baddeleyite (ZrO₂), rhodium atom occupying a zirconium lattice site, global-minimum configuration found for each charge state / HSE06 hybrid DFT (remark: the supercell may bias an open shell's anisotropy; not checked against measurements) / strain derivative of the formation energy in charge state 0 under tensile biaxial strain in the (001) plane 130 meV/% / slope of defect formation energy vs. axial tensile strain, uniaxial stress in the [100] direction, q = 0 10 meV/%